DFT results

| compound | space group | case | method | remark | result |
|---|---|---|---|---|---|
| fluorite-type SrCl2 | Fm-3m | -0.8% uniaxial strain along [110] | HSE06+D3 | without LO-TO splitting | maximum zone-center phonon frequency (no LO-TO splitting) 183 cm^-1 |
| GaSc3N | Pm-3m | - | DFT (PBEsol) | - | minimum optical phonon frequency ω_min at the Γ point (imaginary modes negative) 149.9 cm^-1; electron-phonon coupling constant λ 0.176; electron mean free path λ (300 K) 10.03 nm |
| TiHfZn2N4 | P2/m | - | N12 | doubtful | orientationally averaged effective hole mass (harmonic average) 0.595 m_0 |
| Pd4Mo | R-3m | +1.5% equibiaxial strain in (0001), other strain components zero | hybrid DFT (HSE06) | - | electronic density of states near the Fermi level (within about 0.2 eV) 0.835 states/eV per atom; strain-induced change in total energy 9.805 meV per atom; average of the two in-plane principal stresses (tension taken as positive) 6.559 GPa |
| Be2LiNaP2 | P-3m1 | - | DFT (r2SCAN) | - | calculated E_gap 1.84 eV |
| AgCu2SbTe4 | I-42m | +1.5% biaxial strain in the (110) plane | MACE-MPA-0 (machine-learned potential) | - | minimum optical phonon frequency ω_min at the Γ point (imaginary modes negative) 40.48 cm^-1 |
| Y3Mg5 | I4/mmm | - | MS2 | - | electronic density of states near the Fermi level (within about 0.2 eV) 0.731 states/eV per atom |
| VNbO5 | Pmn21 | +2.4% equibiaxial strain in (001), other strain components zero | DFT (PBEsol) | without LO-TO splitting | maximum zone-center phonon frequency (no LO-TO splitting) 969 cm^-1 |